Calculated properties

* monoclinic In4BP3Sb2 [No. 8]: GGA-PBEsol mean distance from the B site to its 4 nearest neighbours 2.187 Å